Computed values

With GGA-PBE, we obtain for Ca3Cu2O4Cl2 in I4/mmm (+0.5% biaxial strain in the (001) plane) a strain-induced change in total energy of 0.504 meV/atom and an average in-plane normal stress (+ tensile, − compressive) of 1.169 GPa. With PET-MAD-S 1.6 (machine-learned potential), we obtain for TaWMoN3 (tantalum tungsten molybdenum nitride) in P3m1, No. 156 (+2% biaxial strain parallel to (0001), zero out-of-plane strain) a strain-induced change in total energy of 16.69 meV/atom and an average in-plane normal stress (+ tensile, − compressive) of 12.45 GPa. With GFN1-xTB (tight binding), we obtain for CuAu-ordered GaAlAs2 in P-4m2 (+3% uniaxial strain along [100], other dimensions held) a strain-induced change in total energy of 6.238 meV/atom and a uniaxial tensile stress (negative in compression) of 2.792 GPa. Calculations on the Au-Cu-Sn compound Au5CuSn6 in P-3m1, No. 164 ((0001) plane strained biaxially by -1.6%) with GGA-PBEsol (remark: doubtful) yield a strain-induced change in total energy of 5.936 meV/atom. Calculations on HgCd2SeTe2 in P3m1, No. 156 ((0001) plane strained biaxially by +0.75%) with PET-MAD-S 1.6 (machine-learned potential) yield a strain-induced change in total energy of 0.742 meV/atom and an average in-plane normal stress (+ tensile, − compressive) of 0.481 GPa. Calculations on SnSiGe2 in Cm, No. 8 ((001) plane strained biaxially by +1%) with GFN1-xTB (tight binding) yield a strain-induced change in total energy of 1.654 meV/atom and an average in-plane normal stress (+ tensile, − compressive) of 1.052 GPa. Calculations on NbWMo2S8 (niobium tungsten molybdenum sulfide) in Imm2, No. 44 ((010) plane strained biaxially by +1.5%) with PBE+D3(BJ) yield a strain-induced change in total energy of 6.248 meV/atom and an average in-plane normal stress (+ tensile, − compressive) of 3.916 GPa. Calculations on W2VCrN4 in Pmm2 (+2% uniaxial strain along [100]) with MACE-MPA-0 (machine-learned potential) yield a strain-induced change in total energy of 4.887 meV/atom and a uniaxial tensile stress (negative in compression) of 8.252 GPa.